Calculated properties

crystal & theory & remark & log10 of the reaction probability per collision (100 °C, high-pressure limit) & log10 of the reaction probability per collision (200 °C, high-pressure limit) & log10 of the reaction probability per collision (300 °C, high-pressure limit) & log10 of the reaction probability per collision (400 °C, high-pressure limit) \\
\hline
reaction of SiCl4 with HBr to form SiBrCl3 and HCl in the gas phase & transition-state theory with Eckart tunneling on ωB97M-V//ωB97X-D3(BJ) & this method missed its lab check on rates & -27.7 & -22.6 & -19.2 & -16.8 \\